Computed values

Q: What does r²SCAN give for the (Mg_Hf–H_i) defect complex in monoclinic hafnium oxide (remark: the host may rearrange around Mg_Hf–H_i(+1))?
A: The metastable ε(+/0) − Ev is 0.28 eV.